Hf4As3P (P-3m1)
functional: r2SCAN
states at Fermi level with spin-orbit coupling: 0.24 per eV per atom

RbBa2Cl5 (Immm)
functional: r2SCAN+rVV10
nearest neighbours (Ba–Cl): 2.92 Å
nearest neighbours (Rb–Cl): 3.72 Å